Simulation summary

SnGeBi<sub>2</sub>Se<sub>5</sub> (Cm), (010)-oriented surface, 8.7 Å film; HISS+SOC; calculated smallest valence-to-conduction band gap at the same k-point 0.667 eV
CaBi<sub>2</sub>F<sub>8</sub>, film with its surfaces parallel to the (100) planes, about 8 Å thick (on the ordered crystal's own axes); HISS; IP 9.84 eV
Cu<sub>5</sub>AgAl<sub>9</sub> (C2); PET-OMAD-S (machine-learned potential); bulk modulus K 100 GPa
Cs2NbCl4I2 (I4/mmm); optB88-vdW (remark: doubtful: it includes the strain energy of another functional's geometry); ΔH<sub>f</sub> -1.79 eV/atom
Ta<sub>3</sub>Mo (Pmma), (100)-oriented surface, 9.2 Å film; DFT-LDA (remark: doubtful: it includes the strain energy of another functional's geometry); γ<sub>surf</sub> 2.79 J/m²
Zr<sub>3</sub>Ta<sub>2</sub>C<sub>5</sub> (C2/m), Hf dopant on a Ta site, 1 in 6; DFT (PBEsol); DOS within ~0.4 eV of E<sub>F</sub> 0.248 states/eV per atom
In<sub>2</sub>SSe<sub>2</sub> (C2/m), 2D sheet, 1 layer; r²SCAN+rVV10; cleavage energy 0.26 J/m²
Ti4Au4AlTl3 (P-43m); HISS; bulk modulus K 126 GPa
L10 manganese aluminum, Bi dopant on a Mn site, 1 in 16; r²SCAN+rVV10; DOS within ~0.4 eV of E<sub>F</sub> 0.517 states/eV per atom; spin polarization near E<sub>F</sub> -29.89 %; net μ<sub>spin</sub> per cell 41.7 μB; maximum local spin moment 3.246 μB
La<sub>2</sub>Au<sub>3</sub>ZnGa<sub>4</sub> (P-4m2), Ge dopant on a Ga site (site 1 of 3), 1 in 16; HSE06 hybrid DFT; ΔE<sub>sub</sub> 0.33 eV
CaMgSbI (R-3m), 2D sheet, 2 layers; r²SCAN+D3(BJ); IP 5.44 eV
ScAgTiSe₄ (Imma); PET-OMAD-S (machine-learned potential); ΔH<sub>f</sub> -1.08 eV/atom
SrYSb (I4/mmm), (001)-oriented surface, 8.6 Å film; r2SCAN meta-GGA; average distance from each atom to its closest neighbor 3.347 angstrom; film thickness (nucleus to nucleus) 5.962 angstrom; closest atom–atom distance 3.267 angstrom
SrLa2 (P-3m1), (10-10) surface, 13.1 Å film; DFT (PBEsol); vacuum work function 2.88 eV
MoSiGe (I4mm); DFT (PBEsol); mean atomic volume 14.0 Å³/atom
lithium arsenide (P6<sub>3</sub>/mmc), neutral As monovacancy, 24-atom cell; LC-ωPBE; calculated largest E<sub>g</sub> near the Fermi energy 1.846 eV; calculated HOMO-LUMO energy gap ΔE<sub>HL</sub> 0.000 eV